Simulation summary

We ran r2SCAN+rVV10 on triclinic MgMo$_2$Se$_7$ in P1 and found that its calculated E$_g$ (direct) is 1.21 eV.
We ran HSE06 hybrid DFT on LiMnP in P4/nmm and found that its calculated energy band gap is 1.50 eV.
When La2GaSi in P21/m is calculated with r2SCAN meta-GGA (remark: the magnetic order is undecided), the net magnetic moment μ is 0.00 μ_B/atom.
When La2Yb2Te5 in I4/mmm is calculated with r2SCAN+rVV10 (remark: the magnetic order is undecided), the maximum local magnetic moment is 0.31 μ_B, the saturation magnetisation μ_0M_s is 0.04 T, the magnitude of the spin polarization at the Fermi level is 68 % and the magnetic energy difference ΔE = E$_{other}$ − E$_{FM}$ (lowest-energy other order) is 0.0 meV per magnetic atom.
We ran r2SCAN+rVV10 on monoclinic Ag$_2$TiSnO$_6$ in P2 and found that its ρ is 6.43 g cm⁻³, its formation energy ΔE$_{cp}$ relative to the most competing phases is 26 meV/atom, its crystal binding energy relative to isolated atoms is 4.83 eV atom⁻¹ and its total DOS at the Fermi energy is 0.21 per eV per atom.
We ran r2SCAN meta-GGA on tetragonal Mo$_4$B in P4/mbm and found that its ρ is 9.64 g cm⁻³, its formation energy ΔE$_{cp}$ relative to the most competing phases is 95 meV/atom, its crystal binding energy relative to isolated atoms is 5.86 eV atom⁻¹ and its total DOS at the Fermi energy is 0.56 per eV per atom.
When orthorhombic Ti$_2$NbV in Imm2 is calculated with r2SCAN meta-GGA, the formation energy per atom is 0.03 eV atom⁻¹.
When tetragonal K$_2$InGaO$_4$ in I$\bar{4}$ is calculated with r2SCAN meta-GGA, the ρ is 4.12 g cm⁻³ and the crystal binding energy relative to isolated atoms is 4.14 eV atom⁻¹.
When trigonal La$_3$Sc$_2$AlO$_9$ in P$\bar{3}$c1 is calculated with r2SCAN meta-GGA, the net magnetic moment μ is 0.00 μ_B/atom.
We ran r2SCAN+U+rVV10 on triclinic Sn$_2$VO$_5$ in P$\bar{1}$ and found that its mean atomic volume is 13.2 Å³/atom.
We ran r2SCAN meta-GGA on trigonal Li$_{10}$Rh$_2$H$_7$ in P$\bar{3}$m1 and found that its calculated energy band gap is 0.00 eV.
We ran r2SCAN+rVV10 on rhombohedral Ge$_2$Te in R$\bar{3}$m and found that its mean atomic volume is 26.0 Å³/atom.
When Cr2Ge3O9 in C2/c is calculated with r2SCAN meta-GGA, the maximum local magnetic moment is 2.29 μ_B, the saturation magnetisation μ_0M_s is 0.00 T and the magnetic energy difference ΔE = E$_{other}$ − E$_{FM}$ (lowest-energy other order) is -47 meV per magnetic atom.
We ran r2SCAN meta-GGA on monoclinic Y$_3$NiHfN$_5$ in C2/m and found that its calculated energy band gap is 0.51 eV.
When cubic V$_3$Mn$_3$Ga$_2$ in Pn$\bar{3}$m is calculated with r2SCAN meta-GGA, the ρ is 6.91 g cm⁻³, the formation energy ΔE$_{cp}$ relative to the most competing phases is 5 meV/atom, the crystal binding energy relative to isolated atoms is 3.97 eV atom⁻¹ and the total DOS at the Fermi energy is 0.45 per eV per atom.
When monoclinic CaIrO$_3$F in Pc is calculated with r2SCAN meta-GGA, the calculated energy band gap is 0.70 eV.
When orthorhombic KGaTe$_2$ in Fdd2 is calculated with r2SCANh, the mean atomic volume is 36.5 Å³/atom.
We ran HSE06 hybrid DFT on orthorhombic MgFeMoO$_4$ in Imm2 and found that its mean atomic volume is 10.9 Å³/atom.
When monoclinic ordered CoSn$_{0.5}$Ge$_{0.5}$ in P2$_1$/c is calculated with r2SCAN meta-GGA, the compression modulus is 145 GPa.
We ran r2SCAN meta-GGA on MgSe in Pnma and found that its formation energy per atom is -1.41 eV atom⁻¹. Experiment gives MgSe (phase not stated) a formation enthalpy of -272.9 kJ/mol, or -1.414 eV/atom.
When Tb3FeNi2C3 in Cccm is calculated with r2SCAN meta-GGA, the formation energy per atom is -0.43 eV atom⁻¹.
We ran r2SCAN meta-GGA on triclinic Sr$_4$Y$_4$(P$_2$Se$_6$)Se$_8$ in P$\bar{1}$ and found that its ρ is 4.00 g cm⁻³ and its crystal binding energy relative to isolated atoms is 4.48 eV atom⁻¹.
We ran r2SCAN meta-GGA on Mg2ZrAu in P4/mmm (remark: the magnetic order is undecided) and found that its maximum local magnetic moment is 0.52 μ_B, its saturation magnetisation μ_0M_s is 0.00 T, its magnitude of the spin polarization at the Fermi level is 0.00 % and its magnetic energy difference ΔE = E$_{other}$ − E$_{FM}$ (lowest-energy other order) is -2 meV per magnetic atom.
When monoclinic CrGa$_4$Ge in Cm is calculated with r2SCAN meta-GGA, the net magnetic moment μ is 0.00 μ_B/atom.